compound; symmetry; functional; remark; top optical phonon [cm⁻¹]
Ca8P5Cl; I-4; r2SCAN; without LO-TO splitting; 287
Ba2AuAs; Fm-3m; r2SCAN+rVV10; without LO-TO splitting; 108
ScZrV2O6; P1; r2SCAN+U; without LO-TO splitting; 653
Sr4ScMoO8; P2/m; r2SCAN+U; "has imaginary modes; without LO-TO splitting"; 853
ZrGeTeSe3; Cmc2_1; r2SCAN+rVV10; without LO-TO splitting; 275
Ag2CuAsO4; P1; r2SCAN; without LO-TO splitting; 824
Ca2MnTaO6; P-1; r2SCAN+U; "has imaginary modes; without LO-TO splitting"; 836
Ni2GaO2(BO3) ludwigite; -; r2SCAN+U; without LO-TO splitting; 1359
SrPd2S4; P2_1/m; r2SCAN; without LO-TO splitting; 467
pyrochlore Tm2Ru2O7; -; r2SCAN; without LO-TO splitting; 719
monoclinic sodium metathioantimonite; -; r2SCAN; without LO-TO splitting; 317
MnSiON; Pca2_1; r2SCAN; "has imaginary modes; without LO-TO splitting"; 859
Dy2ZnS4; Pnma; r2SCAN; without LO-TO splitting; 367
SrCaNF; R3m; r2SCAN; without LO-TO splitting; 459
CuBeGaSe3; Cm; r2SCAN; without LO-TO splitting; 510
CsNbN2; Fd-3m; r2SCAN; "has imaginary modes; without LO-TO splitting"; 1078
SrHfV2O8; C2/m; r2SCAN; without LO-TO splitting; 973
Ba2InAlO5; Imma; r2SCAN; without LO-TO splitting; 818
MnVSbO6; Pbcn; r2SCAN+U; without LO-TO splitting; 846
Eu4As2O; I4/mmm; r2SCAN+rVV10; without LO-TO splitting; 367
BaSrFe4O8; P-31m; PBEsol+U; without LO-TO splitting; 796
CaPd2As2; I4/mmm; r2SCAN; without LO-TO splitting; 240
BeSnN2; Pna2_1; r2SCAN; without LO-TO splitting; 747
SmTiO3Cl; C2/m; r2SCAN; without LO-TO splitting; 761